Calculated properties

Compound & Case & Theory & Remark & Result \\
\hline
heavily I-doped In$_2$O$_3$ (Ia-3) with 2.08% substitution on the O sublattice (9.5×10²⁰ cm⁻³) & without spin-orbit coupling, periodic arrangement of neutral dopant atoms, undoped bulk r2SCAN cell dimensions & HSE06 on r²SCAN geometries & not checked against measurements & Fermi level above the conduction band edge 1.213 eV \\
wurtzite CdS (P63mc) with I on 6.25% of the S sites (1.2×10²¹ cm⁻³) & periodic array of neutral dopants, at the undoped r2SCAN+rVV10 lattice, no spin-orbit coupling & r2SCAN & not checked against measurements & Fermi level above the conduction band edge 1.318 eV \\
InN:C (P6_3mc, N_C = 8.9×10²⁰ cm⁻³, substitutional on 2.78% of the In sublattice) & periodic array of neutral dopants, undoped r2SCAN lattice, site symmetry m, no SOC & r2SCAN & not checked against measurements & Fermi level above the conduction band edge (undoped host with as many electrons in jellium) 1.585 eV \\
S-substituted GaSb (F-43m, Sb-site dopant fraction 6.25%, dopant concentration 1.1×10²¹ cm⁻³) & periodic dopant array, charge state q = 0, cell fixed to the undoped r2SCAN+rVV10 lattice, no SOC & TASK on r²SCAN geometries & not checked against measurements; the sampled k-points may miss some valleys & Fermi level above the conduction band edge (undoped host with as many electrons in jellium) 0.682 eV \\
InGaZnO$_4$ (space group R3m) doped with 1.4×10²¹ cm⁻³ Re on 11.1% of the In sites & crystal with separate Ga and Zn layers, neutral dopants in a periodic supercell, undoped r2SCAN lattice parameters, without SOC & r2SCAN & not checked against measurements & Fermi level above the conduction band edge (undoped host with as many electrons in jellium) 1.344 eV \\
ZnO:P (P6_3mc, N_P = 5.9×10²⁰ cm⁻³, substitutional on 1.39% of the Zn sublattice) & periodically repeated neutral impurity with 3m point symmetry, at the pure host's r2SCAN lattice constants, SOC not included & LAK on r²SCAN geometries & not checked against measurements & Fermi level above the conduction band edge (undoped host with as many electrons in jellium) 1.442 eV \\
InGaZnO$_4$ (space group R3m) doped with 3.1×10²¹ cm⁻³ Ti on 25% of the Zn sites & crystalline, Ga and Zn in distinct layers, ordered neutral dopants, lattice constants fixed at pristine r2SCAN values, dopant site symmetry m, SOC neglected & TASK on r²SCAN geometries & not checked against measurements; another form is close in energy, and other methods may prefer it; the band is ill-defined, so it's taken as rigid; dopant states pin the Fermi level, so the carrier count is an estimate & Fermi level above the conduction band edge 1.774 eV \\
rutile GeO2 (P42/mnm) with W on 6.25% of the Ge sites (2.2×10²¹ cm⁻³) & periodic array of neutral dopants, at the undoped r2SCAN lattice, site symmetry mmm, no spin-orbit coupling & r2SCAN & not checked against measurements; another form is close in energy, and other methods may prefer it; the band is ill-defined, so it's taken as rigid; dopant states pin the Fermi level, so the carrier count is an estimate & Fermi level above the conduction band edge 0.167 eV \\